PtMo2Nb (No. 131), neutral Mo-on-Pt antisite, 32-atom cell, from the pure elements
functional: r2SCAN+SOC
formation enthalpy: 0.81 eV

Ba2As (No. 62), neutral vacancy on the Ba sublattice (10-fold site), 24-atom cell, As-rich
functional: r2SCAN
formation enthalpy: -1.47 eV